DFT results

Crystal  Case  Method  Remark  Result
P_Si at the graded SiO<sub>2</sub>/Si(001) interface  1.69×10¹⁴ cm⁻²  hybrid DFT (HSE06)  includes band bending; an idealized interface; this method failed its lab check  potential step from the dopant (rise of SiO2's bands against Si's) -0.60 eV
I41md TaAs(103) on Pnma Sr2Ge(001)  -  r2SCAN+rVV10 with HSE06 band edges  this method failed a lab check: a barrier's change between two metals on one substrate  electron barrier 0.50 eV; hole barrier 0.28 eV
hexagonal BeO(11-20)/tetragonal SnO<sub>2</sub>(100) interface  -  r2SCAN+rVV10 with HSE06 band edges  -  valence offset (film less substrate) 0.35 eV; conduction offset (film less substrate) 7.09 eV
Sn(100)/Ta-terminated Ta<sub>2</sub>B(001) interface  -  r2SCAN+rVV10  -  work of separation 2.91 J/m²; work of adhesion (at most twice the metal's surface energy) 1.19 J/m²; contact angle 0 degrees; spacing 2.29 Å